First-principles data

We ran ωB97X-D3(BJ) on the gas-phase reaction H2O + Si(CH3)(OSiH3)3 → CH4 + Si(OH)(OSiH3)3 (second reactant: a molecular model of a methyl; surface modeled: a low-k organosilicate) and found that its activation entropy at 298 K and 1 bar relative to the separated reactants on the singlet surface is -173.5 J/(mol K) and its vibrational zero-point component of Δ‡H on the singlet PES referenced to the separated reactants is 1.4 kJ/mol.